Simulation summary

According to r²SCAN (VASP), an interstitial hydrogen atom at an extrinsic-type stacking fault lying in the (111) plane of cubic Ge (germanium) [Fd-3m] (charge +1, relative to its lowest site in the bulk) (remark: not checked against measurements) has a site energy at 11.5 Å from the fault center with 2 Ge neighbors of 0.003 eV.
According to r²SCAN (VASP), the Ge_C substitutional defect at a (0001) double Shockley SF (DSSF) with (6,2) stacking in hexagonal SiC (silicon carbide) [P6_3mc] (4H polytype, Zhdanov numbers counted towards the Si face, charge 0, relative to its cubic site in the bulk) (remark: not checked against measurements) has an E_site at d = 0.9 Å from the fault center (cation-face side, cubic layer) of 0.025 eV, a site energy E_site in cubic (ABC) stacking at a distance of 1.6 Å from the central plane of the fault in the anion-face direction of 0.024 eV, an E_site at d = 3.5 Å from the fault center (cation-face side, cubic layer) of 0.028 eV, a site energy E_site in cubic (ABC) stacking at a distance of 4.1 Å from the central plane of the fault in the anion-face direction of 0.015 eV and an E_seg (hexagonal stacking, 13.5 Å from the fault midplane toward the cation face) of 0.009 eV.
According to r²SCAN (VASP), substitutional B on the Si site at the (111) extrinsic stacking fault in cubic Si (silicon) [Fd-3m] (charge -1, relative to its site in the bulk) (remark: not checked against measurements) has a relative energy of the site with local cubic stacking at a distance of 1.2 Å from the middle of the fault of 0.014 eV, a segregation energy in a hexagonally stacked layer 2.0 Å from the fault centre of 0.047 eV, a segregation energy in a hexagonally stacked layer 4.3 Å from the fault centre of 0.052 eV, a relative energy of the site with local cubic stacking at a distance of 5.1 Å from the middle of the fault of 0.012 eV and a relative energy of the site with local cubic stacking at a distance of 13.8 Å from the middle of the fault of 0.000 eV.
At the PBEsol on rescaled r²SCAN geometries (VASP) level, substitutional Sb on the Ga site at the (111) extrinsic stacking fault in cubic GaAs (gallium arsenide) [F-43m] (charge 0, relative to its site in the bulk) (remark: not checked against measurements) shows a site energy E_site in cubic (ABC) stacking at a distance of 1.2 Å from the central plane of the fault in the anion-face direction of -0.165 eV, an E_seg (hexagonal stacking, 2.0 Å from the fault midplane toward the cation face) of -0.089 eV and an E_site at d = 5.3 Å from the fault center (cation-face side, cubic layer) of -0.170 eV.